First-principles data

At the r²SCAN+D4 level, SbAs (space group P63mc) shows a net magnetization of 0.00 Bohr magnetons per atom.
According to r²SCAN+rVV10, BaSbSe2F (space group Pmn2_1, no. 31) has a net magnetization of 0.00 Bohr magnetons per atom.